DFT results

crystal & space group & functional & E$_f$ [eV atom⁻¹] \\
\hline
La$_8$Pd$_5$Au & #82 & DFT-r2SCAN & -0.7 \\
In$_6$PuO$_{12}$ & #148 & r²SCAN+U & -2.0 \\
Rb$_2$AuInI$_6$ & #1 & r²SCAN+rVV10 & -0.9 \\
MgPdZn$_3$ & #11 & DFT-r2SCAN & -0.3 \\
strontium thioindate & #63 & DFT-r2SCAN & -1.2 \\
K3NdAs2S8 & C2/c & r²SCAN+rVV10 & -1.1 \\
YRhNpO$_6$ & #163 & r²SCAN+U & -2.7 \\
Zr$_2$TiAl & #123 & DFT-r2SCAN & -0.3 \\
SrRuRhAs2 & I-4m2 & DFT-r2SCAN & -0.9 \\
Rh2CuTe & I4/mmm & DFT-r2SCAN & -0.1 \\
C$_{12}$H$_{26}$Cl$_2$N$_2$O$_4$Pd & #2 & r²SCAN+rVV10 & -0.3 \\
Sc2Rh3In & P4/mmm & DFT-r2SCAN & -0.9 \\
Rb3Sc(PO4)2 & P-3m1 & DFT-r2SCAN & -2.8 \\
KTl2AsBr6 & R-3 & r²SCAN+rVV10 & -0.9 \\
SrRhBi$_2$ & #71 & r²SCAN+rVV10 & -0.6 \\
Cs2UAs2O9 & Pmmn & DFT-r2SCAN & -2.2 \\